Calculated properties

Calculations on thermal ALD of ScSi on Sc/Si-terminated ScSi(010) (axes c < a < b) from Sc(N(CH3)2)3, then SiH2I2 (doses: 10 Pa for 2 s then 100 Pa for 10 s, with 5 s purges) with a mean-field microkinetic model on optB88-vdW//rev-vdW-DF2 (worse than guessing on published processes) (remark: this model missed its lab check; the model has no silicide that is richer in Si; growth from the precursor alone may be false; the model has no sink for the precursor's carbon, so any that stays limits growth; some by-products' volatility is assumed; saturation is unsure, as dense layers rebuild the surface; no growth of ScSi, with solid C favoured; that may be false, as this functional puts deposition too far uphill; not yet steady) yield a net Sc growth per cycle (400 °C) of 0.0074 atoms/nm².